Simulation summary

We ran r²SCAN+rVV10 on ScBeSi [P63/mmc] and found that its net spin moment is 0.00 Bohr magnetons per atom.
We ran r²SCAN on orthorhombic Au$_{5}$Si$_{3}$ [Pnc2] and found that its net spin moment is 0.00 Bohr magnetons per atom.
When orthorhombic NiO$_{4}$S [Cmcm] is calculated with r²SCAN, the net spin moment is 0.00 Bohr magnetons per atom.
We ran r²SCAN on trigonal CuRaRb$_{2}$ [P$\bar{3}$m1] and found that its net spin moment is 0.00 Bohr magnetons per atom.
We ran r²SCAN+rVV10 on rhombohedral IrRhS$_{3}$ [R$\bar{3}$] and found that its net spin moment is 0.00 Bohr magnetons per atom.
When tetragonal F$_{12}$Fe$_{2}$KLi$_{2}$Rb$_{3}$ [P4/nmm] is calculated with r²SCAN, the net spin moment is 0.00 Bohr magnetons per atom.
When rhombohedral Ca$_{2}$FeNbO$_{6}$ [R3] is calculated with r²SCAN+U, the net spin moment is 0.00 Bohr magnetons per atom.
When hexagonal IrSbTh [P6$_{3}$mc] is calculated with r²SCAN, the net spin moment is 0.00 Bohr magnetons per atom.
We ran r²SCAN on cubic C$_{3}$OSc$_{3}$Zr [Pm$\bar{3}$m] and found that its net spin moment is 0.00 Bohr magnetons per atom.
When hexagonal Nb$_{3}$O$_{6}$Tm [P6$_{3}$22] is calculated with r²SCAN (remark: 4f moments left out), the net spin moment is 0.00 Bohr magnetons per atom.
We ran r²SCANh on VW6O12 [R-3] and found that its net spin moment is 0.00 Bohr magnetons per atom.
We ran r²SCAN+rVV10 on rhombohedral LaTe$_{4}$Y$_{5}$ [R$\bar{3}$m] (remark: the magnetic order is undecided) and found that its net spin moment is 0.00 Bohr magnetons per atom.
We ran r²SCAN+rVV10 on Ti2VO6 [P42/mnm] and found that its net spin moment is 0.00 Bohr magnetons per atom.
When VRuIr6 [Fm-3m] is calculated with r²SCAN, the net spin moment is 0.07 Bohr magnetons per atom.
We ran r²SCAN on monoclinic PaTiU [C2/m] and found that its net spin moment is 0.00 Bohr magnetons per atom.
We ran PBEsol on PdAu3H [P4/mmm] and found that its net spin moment is 0.00 Bohr magnetons per atom.